DFT results

Crystal & System & Functional & Remark & E_seg (referenced to the film center, negative if favorable) [eV per Al] \\
\hline
free-standing (010) slab of polar orthorhombic (Pca21) ZrO2 with 6 cation layers & clean 2×1 slab, polar direction c, 1 V_O and 2 substitutional Al on Zr sites per 54 Å² cell, dopants in cation layer 1 (surface) & r²SCAN+rVV10 & this method missed its lab check; the doped film is only metastable with the dopants in the middle; includes a rearrangement of a face with the dopants in the middle & -0.490 \\
a free-standing (001) film of 6 cation layers cut from antipolar orthorhombic (Pbca) HfO2 & indexed on a 10.0 × 5.2 × 5.0 Å cell, bare, doped with 1 Al for Hf and 1 interstitial H per 52 Å² cell, dopants in the second cation layer & r²SCAN on r²SCAN+rVV10 geometries & the same calculation in r2SCAN+rVV10 missed its lab check; includes a lasting rearrangement of the host; includes a move of the H to the surface & -1.740 \\